First-principles data

Compound, Symmetry, Case, Method, Remark, Result
Ge4SSe7, C2, +1.5% biaxial strain in the (010) plane, PBE+D3(BJ), doubtful, hole mass (harmonic mean over directions) 0.513 m_e
Li3PS4, I-42m, +0.75% (110) biaxial strain, PBE+D3(BJ), doubtful, hole mass (harmonic mean over directions) 1.496 m_e
ZnSiN2, R-3m, under +3.6% shear between [0001] and [11-20], DFT-PBEsol, -, hole mass (harmonic mean over directions) 0.654 m_e; energy relative to the unstrained cell 2.242 meV/atom; shear stress 2.303 GPa
AlGaS3, Pmn21, -, PBE+D3(BJ), -, hole mass (harmonic mean over directions) 1.184 m_e
ordered AlSb0.75As0.25, P-43m, -, AM05, -, hole mass (harmonic mean over directions) 0.160 m_e
PtTi2Ba4O10, Cmce, +2% [010] uniaxial strain, DFT-PBEsol, doubtful, hole mass (harmonic mean over directions) 2.468 m_e
SnSi2Ge3, C222, -, DFT-PBEsol, doubtful: the gap is so narrow that the bands may be inverted, hole mass (harmonic mean over directions) 0.075 m_e
ordered Sc0.75Al0.25N, C2/m, -, DFT-PBE, -, hole mass (harmonic mean over directions) 0.405 m_e
SrAl2HfO6, Imm2, -, AM05, doubtful, hole mass (harmonic mean over directions) 1.237 m_e
AuCu5Br6, P3m1, -, GFN1-xTB (tight binding), -, hole mass (harmonic mean over directions) 3.299 m_e; shear modulus (Hill average) 9.48 GPa; Young's modulus (Hill average) 26.65 GPa; elastic constant C11 56.54 GPa; elastic constant C12 39.64 GPa
NbBiBa2O6, Pmm2, -, DFT-r2SCAN, doubtful, hole mass (harmonic mean over directions) 1.005 m_e
TaSbO5, Pm, -1.6% (100) biaxial strain, DFT (LDA), -, "hole mass (harmonic mean over directions) 1.775 m_e; energy relative to the unstrained cell 6.271 meV/atom; mean in-plane stress, positive in tension -4.237 GPa"
C2Si, Imm2, -, DFT-PBE, -, hole mass (harmonic mean over directions) 0.464 m_e
ordered Mg0.25Cd0.25Zn0.5Te, Cm, +0.75% (001) biaxial strain, DFT-PBE, -, "hole mass (harmonic mean over directions) 0.217 m_e; energy relative to the unstrained cell 0.505 meV/atom; mean in-plane stress, positive in tension 0.424 GPa"
InScO3, Cm, -, mBJ, -, hole mass (harmonic mean over directions) 3.362 m_e
ordered PbZr0.5Ti0.5O3, I4/m, -, DFT-PBEsol, -, hole mass (harmonic mean over directions) 0.655 m_e